First-principles data

Within r²SCAN on HSE06 geometries, a strontium–lithium defect pair (Sr<sub>Hf</sub>–Li<sub>i</sub>) in monoclinic HfO<sub>2</sub> (P2<sub>1</sub>/c) (charge 0, spin 1/2, about C1 symmetry, nucleus: O with 3 Hf at 2.03 to 2.13 Å, 2.77 Å from the atom with the most spin) (remark: this charge is never the stable one) is found to have a Voronoi spin population of the atom of 0.023 electrons. Rhodium in an interstitial position (Rh<sub>i</sub>) in 4H-CSi (P6<sub>3</sub>mc) (4H polytype, charge +2, spin 1/2, about Cs symmetry, nucleus: Si with 4 C at 1.86 to 1.88 Å, 4.05 Å from the atom with the most spin) was studied in r²SCAN on HSE06 geometries, where its Voronoi spin population of the atom equals 0.038 electrons.